Calculated properties

Crystal  Symmetry  Functional  Formation energy [eV per atom]  experiment
Ba(BrO3)2·H2O  C2/c  r2SCAN meta-GGA  -0.83  formation enthalpy -243.84 kcal/mol for Ba(BrO3)2(H2O) (298 K)
double perovskite TaScBa2O6  Fm-3m, cubic  r2SCAN meta-GGA  -3.50  -
Tl2SnAs2S6  P-3  r2SCAN+rVV10  -0.40  -
Na(C2H5O2N)(NO3)  Cc, monoclinic  r2SCAN meta-GGA  -0.74  -
BaSn(AsO4)2  C2/m  r2SCAN meta-GGA  -1.92  -
VPtO4  I41md, tetragonal  r2SCAN meta-GGA  -1.65  -
CrMn5O8  C2/m, monoclinic  r2SCAN+U  -2.12  -
CdBeTe2  Pna21  r2SCAN+rVV10  -0.47  -
Ba3Tm2O5Cl2  I4/mmm  r2SCAN meta-GGA  -3.40  -
CoLaN3  P-1, triclinic  r2SCAN meta-GGA  -0.61  -
K2SrTa2O7  I4/mmm  r2SCAN meta-GGA  -3.01  -
Ag6SbAsS6  R3, rhombohedral  r2SCAN meta-GGA  -0.19  -